Calculated properties

hcp chromium metal
functional: r2SCAN-L
near-Fermi-level density of states (DOS, window half-width ≈ 0.2 eV): 1.423 states/eV per atom
average v_F: 3.360 10⁵ m/s
energy relative to bcc: 429.9 meV atom⁻¹

Mg2Ni3Si (space group R-3m), -3% uniaxial strain along [0001], other dimensions held
functional: PET-MAD-S 1.6 (machine-learned potential)
strain-induced change in total energy: 10.54 meV atom⁻¹
σ_uniaxial (tensile > 0): -9.005 GPa

ordered CdSnSe0.5S1.5 (space group I4/mmm)
functional: r2SCAN
E_form: -0.51 eV/atom

Ta3FeCo7Sn (space group R3m)
functional: SCAN+rVV10
net magnetization: 0.85 Bohr magnetons per atom

ordered CdS0.25Te0.75 (space group P-43m)
functional: HSE06
theoretical E_g (direct): 1.410 eV
hole effective mass (harmonic mean over directions): 0.246 m₀

rock-salt thallium(I) chloride, (110) in-plane biaxial strain of -1%
functional: HSE06
theoretical band gap E_g: 3.25 eV
measured: unstrained TlCl (cubic, Pm-3m): band gap = 3.2 eV

Ba3FeNb2O9 (space group P-3m1)
functional: PET-OMat-S (machine-learned potential)
volume: 14.4 A^3/atom

Cu2Te (space group Cmcm)
functional: r2SCAN+D3(BJ)
near-Fermi-level density of states (DOS, window half-width ≈ 0.2 eV): 0.407 states/eV per atom

Rb2SrSn2S4 (space group C2/m), (001) in-plane biaxial strain of -1%
functional: evGW@r2SCAN
theoretical E_g (direct): 2.056 eV

InGaS2Se (space group Cm)
functional: TASK
theoretical band gap E_g: 1.57 eV

Pb5Ge4Si7 (space group Pm), +5.4% shear strain between [010] and [001]
functional: HSE06
near-Fermi-level density of states (DOS, window half-width ≈ 0.4 eV): 0.171 states/eV per atom

Au2MgSiS3Se (space group Cm)
functional: PET-OMat-S (machine-learned potential)
bulk modulus B: 31 GPa

CoPd2 (space group Immm), (001) in-plane biaxial strain of +1.5%
functional: PBEsol
lattice parameter a: 2.720 Å
b-axis length: 3.757 Å
lattice parameter c: 7.978 Å
density ρ: 11.07 g/cc
average nearest-neighbor distance ⟨d_NN⟩: 2.622 Å
shortest Co–neighbor distance in the first coordination shell: 2.659 Å

AgZnGaS3 (space group Cm), (001) in-plane biaxial strain of +1%
functional: r2SCAN
strain-induced change in total energy: 1.111 meV atom⁻¹
half-trace of the in-plane stress tensor (compression negative): 0.897 GPa

Zr2WTi2C5 (space group R-3m), at 8 GPa
functional: r2SCAN+D3(BJ)-ATM+SOC
near-Fermi-level density of states (DOS, window half-width ≈ 0.4 eV): 0.226 states/eV per atom

Au5In2Sn2 (space group P-3m1)
functional: LDA
remark: doubtful: it relaxed to a cell whose proportions differ from the given one's by over 8%
volume: 20.5 A^3/atom